1. amorphous Si3N4 with 4.3×10¹⁴ cm⁻² NH2 and 4.3×10¹⁴ cm⁻² NH, tris(dimethylamino)silane adsorbed, 1.16 nm² cell: r²SCAN+rVV10 (remark: one patch of a glass that a learned potential made; the reference surface relaxed to a lower form; the slab has a lower form) μ_cell(after adsorption) − μ_cell(before adsorption), positive for the positive end outward 0.13 e Å, ZPE correction to the adsorption energy 0.05 eV, harmonic adsorption entropy at 250 °C and 1 bar -194 J/(mol K)
2. methylated amorphous SiO2 (a model of SiOCH), with 2.8 Si-CH3 and 1.4 OH per nm², carrying the product of O-H* + Ru(EtCp)(dmpd) → O-Ru(EtCp)* + Hdmpd, H2 adsorbed, 1.45 nm² cell: r²SCAN+rVV10 (remark: one patch of a glass that a learned potential made; the precursor's own reaction is doubtful; the slab may have a lower form) μ_cell(after adsorption) − μ_cell(before adsorption), positive for the positive end outward 0.06 e Å, ZPE correction to the adsorption energy 0.15 eV, harmonic adsorption entropy at 250 °C and 1 bar -121 J/(mol K)
3. clean (100) surface of TiN, (benzene)(1,3-cyclohexadiene)ruthenium adsorbed, 1.16 nm² cell: r²SCAN+rVV10 (remark: the adsorbed molecule has a nearly broken bond) μ_cell(after adsorption) − μ_cell(before adsorption), positive for the positive end outward -0.18 e Å, Φ(with adsorbate) − Φ(without adsorbate) 0.27 eV, ZPE correction to the adsorption energy -0.04 eV, harmonic adsorption entropy at 250 °C and 1 bar -203 J/(mol K)